Simulation summary

At the r2SCAN level, CuGd₂KMo₄O₁₆ (C2/c) shows a C44 of 25.1 GPa, a C55 of 27.9 GPa, a C66 of 30.9 GPa, a C15 of 7.6 GPa, a C25 of 9.4 GPa and a C35 of 22.0 GPa.

At the r2SCAN level, Al₁₁NO₁₅ (P1) shows a C24 of -0.8 GPa, a C25 of -1.4 GPa, a C26 of 0.1 GPa, a C34 of 2.4 GPa, a C35 of 16.4 GPa and a C36 of -2.6 GPa.

According to r2SCAN+U, Cr₂MnMoO₈ (Cmmm) has a C11 of 507 GPa, a C12 of 23.1 GPa, a C13 of 156 GPa, a C22 of 439 GPa, a C23 of 165 GPa and a C33 of 474 GPa.

According to r2SCAN, As₄Cr₃Fe (P2/m) has a C11 of 157 GPa, a C12 of 63.6 GPa, a C13 of 71.5 GPa, a C22 of 158 GPa, a C23 of 73.3 GPa and a C33 of 165 GPa.

According to r2SCAN, Ga₅Mn₂Nb (I4/mmm) has a C11 of 205 GPa, a C12 of 69.8 GPa, a C13 of 78.3 GPa, a C33 of 148 GPa, a C44 of 70.3 GPa and a C66 of 90.8 GPa.

According to r2SCAN+U, Fe₄MgNiO₈ (C2/m) has a C44 of 74.5 GPa, a C55 of 68.6 GPa, a C66 of 82.7 GPa, a C15 of -14.1 GPa, a C25 of 13.2 GPa and a C35 of 3.4 GPa.

According to r2SCAN, Al₂CuGaLa (Imm2) has a C44 of 72.6 GPa, a C55 of 64.9 GPa and a C66 of 55.7 GPa.

At the r2SCAN level, BaHfRuO6 (P312) shows a C11 of 178 GPa, a C12 of 107 GPa, a C13 of 52.4 GPa, a C33 of 89.1 GPa, a C44 of 27.2 GPa and a C15 of -17.9 GPa.

According to r2SCAN, carbon nitride imide (C₂HN₃) has a C11 of 620 GPa, a C12 of 76.4 GPa, a C13 of 97.7 GPa, a C22 of 571 GPa, a C23 of 69.5 GPa and a C33 of 845 GPa.

According to r2SCAN+U, Mg₂MnO₆Te (R3) has a C11 of 266 GPa, a C12 of 115 GPa, a C13 of 85.9 GPa, a C33 of 244 GPa, a C44 of 62.0 GPa and a C14 of 14.2 GPa.

According to r2SCAN, Co₅FeTi₄ (P4/mmm) has a C11 of 283 GPa, a C12 of 108 GPa, a C13 of 109 GPa, a C33 of 288 GPa, a C44 of 101 GPa and a C66 of 105 GPa.

At the r2SCAN+rVV10 level, BaHgSe₂ (Pmc2₁) shows a C44 of 23.9 GPa, a C55 of 14.5 GPa and a C66 of 17.6 GPa.

According to r2SCAN, MgIr2B2 (Fddd) has a C11 of 173 GPa, a C12 of 164 GPa, a C13 of 187 GPa, a C22 of 329 GPa, a C23 of 129 GPa and a C33 of 358 GPa.

According to r2SCAN, Y2Si2O7 (P21/m) has a C11 of 172 GPa, a C12 of 106 GPa, a C13 of 64.9 GPa, a C22 of 211 GPa, a C23 of 65.6 GPa and a C33 of 198 GPa.

According to r2SCAN+rVV10, C₁₃H₁₉NO₃ (P2₁) has a C44 of 10.4 GPa, a C55 of 10.1 GPa, a C66 of 8.5 GPa, a C15 of 4.6 GPa, a C25 of 1.0 GPa and a C35 of 6.5 GPa.

At the r2SCAN level, LaMg₄Sr₃ (P4/mmm) shows a C11 of 32.3 GPa, a C12 of 19.7 GPa, a C13 of 17.6 GPa, a C33 of 31.3 GPa, a C44 of 21.8 GPa and a C66 of 24.7 GPa.

According to r2SCAN+rVV10, C₁₀H₂₀N₂O₆ (P2₁/c) has a C44 of 3.9 GPa, a C55 of 6.6 GPa, a C66 of 11.8 GPa, a C15 of -1.2 GPa, a C25 of -5.3 GPa and a C35 of 7.2 GPa.

According to r2SCAN, In₂Pd₃Pt (Cmmm) has a C11 of 206 GPa, a C12 of 146 GPa, a C13 of 132 GPa, a C22 of 195 GPa, a C23 of 125 GPa and a C33 of 200 GPa.

At the r2SCAN+rVV10 level, Cl₇Dy₂Rb (Pnma) shows a C11 of 24.6 GPa, a C12 of 6.9 GPa, a C13 of 11.9 GPa, a C22 of 64.4 GPa, a C23 of 24.8 GPa and a C33 of 73.3 GPa.

At the r2SCAN level, BaO₈P₂Zn₂ (P2₁/c) shows a C44 of 28.7 GPa, a C55 of 19.7 GPa, a C66 of 30.4 GPa, a C15 of -5.3 GPa, a C25 of -4.1 GPa and a C35 of 4.2 GPa.

At the r2SCAN level, B₂Gd₃Ni₁₃ (P6/mmm) shows a C11 of 267 GPa, a C12 of 111 GPa, a C13 of 110 GPa, a C33 of 312 GPa and a C44 of 75.1 GPa.

According to r2SCAN, EuO₁₂P₄Rb (P2₁/c) has a C11 of 90.6 GPa, a C12 of 38.0 GPa, a C13 of 32.9 GPa, a C22 of 101 GPa, a C23 of 49.2 GPa and a C33 of 107 GPa.

At the r2SCAN level, ZnSnF4 (P-1) shows a C44 of 29.0 GPa, a C55 of 35.2 GPa, a C66 of 31.0 GPa, a C14 of -4.2 GPa, a C15 of 9.4 GPa and a C16 of -4.7 GPa.

At the r2SCAN level, SiTa₂Zr (Cmcm) shows a C44 of 85.2 GPa, a C55 of 112 GPa and a C66 of 84.8 GPa.

According to r2SCAN, AgAl₆Pd₅ (P2/m) has a C11 of 259 GPa, a C12 of 144 GPa, a C13 of 80.9 GPa, a C22 of 193 GPa, a C23 of 143 GPa and a C33 of 253 GPa.

At the r2SCAN level, Pt6InGe (P4/mmm) shows a C11 of 286 GPa, a C12 of 203 GPa, a C13 of 187 GPa, a C33 of 303 GPa, a C44 of 75.1 GPa and a C66 of 76.0 GPa.

According to r2SCAN, PdSn₃ (Cmce) has a C11 of 100 GPa, a C12 of 42.6 GPa, a C13 of 49.7 GPa, a C22 of 133 GPa, a C23 of 56.2 GPa and a C33 of 132 GPa.

At the r2SCAN level, CoSn₂Zr₂ (C2/m) shows a C44 of 86.8 GPa, a C55 of 50.6 GPa, a C66 of 58.0 GPa, a C15 of 0.9 GPa, a C25 of 6.1 GPa and a C35 of 3.9 GPa.

According to r2SCAN, Y6CrSi2S14 (P1) has a C45 of 1.2 GPa, a C46 of 3.3 GPa and a C56 of -0.1 GPa.

At the r2SCAN+rVV10 level, C₁₈H₃₃N₃O₅ (P1) shows a C24 of 0.3 GPa, a C25 of -1.2 GPa, a C26 of 0.3 GPa, a C34 of 1.1 GPa, a C35 of -2.0 GPa and a C36 of -1.4 GPa.

According to r2SCAN+U, MnO₁₁P₄ (P2₁/c) has a C46 of 2.9 GPa.

According to r2SCAN, juangodoyite C₂CuNa₂O₆ has a C46 of 0.8 GPa.